DFT results

GGA-PBEsol gives Ba1 Br2 H1 (space group Pm) a CBM effective mass of 0.84 m_0.
r²SCAN gives a neutral interstitial nitrogen atom in Fe2 Ga1 Si1 (space group P4/mmm) (simulation box of 32 atoms) (remark: doubtful) a net spin magnetic moment per cell of 0.143 μ_B.
EV93 predicts that BaMgGe (space group Cmcm) has a theoretical electronic band gap of 0.00 eV.
MS-B86bl predicts that a neutral O interstitial in Hf8CN5 (space group Cm) (28-atom cell, from the pure elements) (remark: doubtful: it includes the strain energy of another functional's geometry) has a formation energy E_f of -4.65 eV.